Ca3ZnTa4N4O8 [P-42m]
functional: HSE06 hybrid DFT
remark: doubtful: the cell and its end members may not have kept one structure
energy relative to the composition-weighted average of CaTaNO2 and ZnTaNO2 in their I4/mcm forms: 4.174 meV/atom